First-principles data

isolated Al adatom on Pt(111) under 1.5% biaxial compressive strain / r2SCAN+rVV10 (remark: this method missed its lab check on metal adatoms; the program warned about an electronic state) / adsorption energy referenced to the isolated gas-phase atom (negative if bound): -5.215 eV